Simulation summary

r2SCAN run on MgHgTe2 [I-42d] finished: ρ = 5.75 g cm⁻³, energy relative to competing phases = 14 meV/atom, E_coh = 2.29 eV/atom
r2SCAN run on iron cobalt silicide (Fe2Co5Si) [Pbam, No. 55] finished: ρ = 8.21 g cm⁻³, energy relative to competing phases = 91 meV/atom, E_coh = 4.88 eV/atom, DOS at EF = 0.53 per eV per atom
optB86b-vdW run on As3Se2 [R-3m, No. 166] finished: ρ = 5.75 g cm⁻³, energy relative to competing phases = 49 meV/atom, DOS at EF = 0.47 per eV per atom
r2SCAN run on intermetallic Zr3Tc2In [P4/mmm, No. 123] finished: ρ = 8.41 g cm⁻³, energy relative to competing phases = -14 meV/atom, E_coh = 5.79 eV/atom, DOS at EF = 0.56 per eV per atom